Computed values

Task: estimate the r2SCAN+rVV10 result for orthorhombic SrLa$_{2}$Te$_{3}$ (space group Immm).
Answer: absorption cross section per unit volume of a small sphere in water from 400 to 700 nm 11 μm²/μm³ and absorption cross section per unit volume of a small sphere in water from 700 to 1350 nm 24 μm²/μm³

Q: What does r2SCAN+U give for tetragonal Na$_{2}$CdCoO$_{4}$ (space group I$\bar{4}$)?
A: The maximum sphere-projected spin moment is 2.18 μB.

Q: What does r2SCAN meta-GGA give for monoclinic Cu(BF$_{4}$)F (space group C2/c)?
A: The elastic stiffness constant C$_{46}$ is -0.7 GPa.

When PtS2 (P-3m1) is measured, the formation enthalpy is -108.8 kJ/mol.
Q: What does r2SCAN+rVV10 give for hexagonal PtS$_{2}$ (space group P6$_{3}$mc)?
A: The ΔH$_{f}$ is -0.44 eV/atom.

Q: What does r2SCAN+rVV10 give for LiHI (space group C2/m)?
A: The hole DOS mass m$_{dh}$ is 12 mₑ, the effective density of states in the valence band at 300 K is 1e+21 per cm³ and the energy separation between the two highest valence bands is 0.00 eV.

Q: What does r2SCAN meta-GGA give for tetragonal Ba$_{2}$MgIn$_{3}$Sn$_{4}$ (space group P$\bar{4}$m2)?
A: The mean net atomic charge of Ba from Bader analysis is 1.30 e, the mean net atomic charge of Mg from Bader analysis is 1.37 e, the mean net atomic charge of In from Bader analysis is -0.09 e and the mean net atomic charge of Sn from Bader analysis is -0.92 e.

Task: estimate the r2SCAN+U result for monoclinic CaGe$_{2}$VO$_{7}$ (space group C2).
Answer: T$_{C}$ 12 K, mean-field ordering temperature 16 K, Weiss constant θ 16 K, width of the magnon spectrum 15 meV, spin wave stiffness D 38 meV Å² and exchange stiffness A 0.11 pJ/m

Q: What does r2SCAN meta-GGA give for Ca4ScZn5 (space group P4/mmm)?
A: The ε$_{1}$ at 633 nm is -2.4 and the absorptive part ε$_{2}$ of the complex permittivity for 633 nm light is 7.6.

Task: estimate the r2SCAN+U result for monoclinic CuCo(PO$_{4}$)$_{2}$ (space group P2$_{1}$/m).
Answer: VB1–VB2 splitting in the spin channel of the VBM 0.01 eV

Task: estimate the r2SCAN meta-GGA result for rhombohedral ordered Y$_{2}$PSe$_{0.75}$S$_{0.25}$ (space group R$\bar{3}$m).
Answer: absorption cross section per unit volume of a small sphere in water from 400 to 700 nm 9.3 μm²/μm³ and absorption cross section per unit volume of a small sphere in water from 700 to 1350 nm 26 μm²/μm³

Task: estimate the r2SCAN+rVV10 result for TaMo4Se10 (space group P1) (remark: metallic, and in good metals electrons carry most of the heat).
Answer: ratio of bulk modulus to shear modulus 1.52, speed of sound (longitudinal) 3.67 km/s, transverse sound velocity 2.17 km/s, average sound velocity 2.41 km/s, T$_{Debye}$ 261 K and κ$_{min}$ 0.59 W/(m·K)

Q: What does r2SCAN meta-GGA give for hexagonal ordered Mg$_{2}$PdIn$_{0.5}$Ga$_{0.5}$ (space group P$\bar{6}$m2)?
A: The hyperbolic spectral bandwidth Δ(ħω) is 0.25 eV and the average interband dielectric loss factor ε″ over the 800–2500 nm band is 17.